DFT results

amorphous oxide of In and Ga in the atomic ratio 1:5, O atom (bonded to 4 Ga at 1.86 to 2.07 Å), defect-free, quenched sample 6 by r²SCAN with semicore states (remark: such values missed their lab check; a learned potential made the glass) => electric quadrupole coupling constant C_Q of the O-17 nucleus -2.65 MHz